Simulation summary

Ru2Y5O12(11-2) surface in C2/m by DFT-r2SCAN -> ΔE_H* (anion site) -0.94 eV
Fe19Si12O48 in P-1, (1-10) surface, on: anion, u: Fe 1.5 by r²SCAN+U with 1.5 eV on Fe -> ΔE_H* (anion site) -1.08 eV
VMnO4(001) surface in Imma, on: anion by r²SCAN+U -> ΔE_H* (anion site) -0.95 eV
SnCoLi2O4(111) surface in P2/m by r²SCAN+U -> ΔE_H* (anion site) -0.12 eV
α-strontium metatantalate(010) surface by DFT-r2SCAN -> ΔE_H* (anion site) 1.26 eV
Bi4CaO9(111) surface in P2/c by DFT-r2SCAN -> ΔE_H* (anion site) -1.73 eV
Ti2Fe4O9(10-2) surface in C2/c by r²SCAN+U -> ΔE_H* (anion site) -1.61 eV
WFeNdNaO6(001) surface in P2_1 by r²SCAN+U -> ΔE_H* (anion site) 0.10 eV
MgV2O5 in Cmcm, (023) surface by r²SCAN+U -> ΔE_H* (anion site) -0.72 eV
TiNi4GeO8(100) surface in F-43m by r²SCAN+U -> ΔE_H* (anion site) -0.20 eV
Ca2Mn3O8 in C2/m, (31-1) surface by r²SCAN+U -> ΔE_H* (anion site) -1.63 eV
WMnMg2O6(11-20) surface in R3 by r²SCAN+U -> ΔE_H* (anion site) -0.92 eV
MoTaCa2O6(001) surface in P2_1/c, on: anion by r²SCAN+U -> ΔE_H* (anion site) 0.03 eV
Ta2Mn4O9(01-12) surface in P-3c1, on: anion by r²SCAN+U -> ΔE_H* (anion site) -0.24 eV
BiTa3O9 in P21/m, (021) surface, on: anion by DFT-r2SCAN -> ΔE_H* (anion site) -0.78 eV
VScO3(111) surface in Ibca, on: anion by r²SCAN+U -> ΔE_H* (anion site) -0.14 eV
cobalt(IV) oxide(10-1) surface in C2/m, on: anion, u: Co 1 by r²SCAN+U with 1 eV on Co -> ΔE_H* (anion site) -2.44 eV
CoAs2O6(0001) surface in P-31m by DFT-r2SCAN -> ΔE_H* (anion site) -0.20 eV
Ba3VO5 in P4/ncc, (101) surface by r²SCAN+U -> ΔE_H* (anion site) -0.53 eV
MoScO4(010) surface in Pbcn by r²SCAN+U -> ΔE_H* (anion site) -0.56 eV
VIn3O6(11-20) surface in R-3 by r²SCAN+U -> ΔE_H* (anion site) -0.70 eV
VLiSiO4(112) surface in Cmcm by r²SCAN+U -> ΔE_H* (anion site) -0.22 eV
Li4Ti7O16 in Pnnm, (021) surface by r²SCAN+U -> ΔE_H* (anion site) -0.37 eV
spinel manganous ferrite(100) surface, on: anion, u: Fe 4 by r²SCAN+U with 4 eV on Fe -> ΔE_H* (anion site) -1.44 eV